A surface O atom (bonded to Si, and to Hf of the adsorbate; 0.4 Å below the adsorbate-free surface's top heavy atom) beside the adsorbed product of the step O-Hf(C5H5)(NMe2)(OH)* + H2O → O-Hf(C5H5)(OH)2* + HNMe2 (earlier: HfCp(NMe2)3 binds at O-H and loses NMe2 as HNMe2, then H2O replaces the grafted group's NMe2 with OH, releasing HNMe2) on low-cristobalite SiO2 (101) facet terminated by single silanols at 4.9/nm² (surface concentration Γ = 0.61 nm⁻²) was studied in r2SCAN on r2SCAN+rVV10 geometries (remark: the product may have lower forms), where its ground-state QTAIM charge of O equals -1.46 e and its net Bader charge of the core-ionized oxygen atom, core-hole charge included equals -0.83 e.